Computed values

When an O atom (of a hydroxyl; neighbours In at 2.13 Å (which has 5 O), In at 2.14 Å (6 O); H at 0.965 Å; 0.96 Å from the defect) at interstitial H (charge +1; as a hydroxyl; nearest metals In at 2.6 Å, In at 2.7 Å, Zn at 3.0 Å, Zn at 3.6 Å and Zn at 3.8 Å) in low-density amorphous structure of InGaZnO4 at 4.75 grams per cubic centimetre (spectral broadening 1 eV, measured ZnO peak used as the energy calibration standard) is calculated with r²SCAN with half a core hole (remark: not checked against measurements; a learned potential made the glass), the O K-edge absorption cross section at the 1st of 4 peaks is 1.22 Mb, the cross section at the 2nd of 4 maxima in the O K-edge NEXAFS is 0.73 Mb, the peak absorption cross section σ_peak at the oxygen K edge (3rd peak out of 4) is 0.95 Mb and the O K-edge absorption cross section at the 4th of 4 peaks is 0.57 Mb.